Co<sub>2</sub>(PO<sub>4</sub>)F (C2/m, #12) was studied in r²SCAN+U+rVV10, where its crystal density equals 3.87 g/cm³ and its ΔE vs. competing phases equals 57 meV atom⁻¹.

Within r2SCAN meta-GGA, Pt2SnSi (P21/c) is found to have a crystal density of 12.76 g/cm³, a ΔE vs. competing phases of 38 meV atom⁻¹, an atomization energy per atom of 5.43 eV per atom and a DOS(E<sub>F</sub>) of 0.30 per eV per atom.

KBPO<sub>4</sub>F (Cc, #9) was studied in r2SCAN meta-GGA, where its crystal density equals 2.91 g/cm³, its ΔE vs. competing phases equals -17 meV atom⁻¹ and its atomization energy per atom equals 5.46 eV per atom.

NdNiGa (Pnma, #62) (spin-restricted) was studied in DFT (PBE), where its crystal density equals 7.77 g/cm³ and its DOS(E<sub>F</sub>) equals 0.64 per eV per atom.